Formula; Symmetry; Theory; Misfit strain for the best simple lattice match to Si(001) [%]
rhombohedral Y4Ti3SnO14; R-3m; DFT-r2SCAN; 7.1